NiRe$_2$O$_8$ (P$\bar{3}$) was studied in PBE, where its density equals 4.88 g/cm³, its energy above competing phases equals -81 meV/atom and its cohesive energy equals 5.65 eV/atom.